First-principles data

r2SCAN-D4//PBE0-D3(BJ) predicts that the gas-phase reaction SiMe3(OEt) + NH3 → SiMe2(NH2)(OEt) + CH4 (remark: not checked against measurements; the barrier from the reactants' complex may be much higher) has a HTS − ΣH(separated reactants) at 298 K, one step of 184.5 kJ/mol.